Computed values

SrCaTc2O6 (space group Pmn21); r²SCAN; density 5.80 g/cm³; cohesive energy of the solid 5.76 eV/atom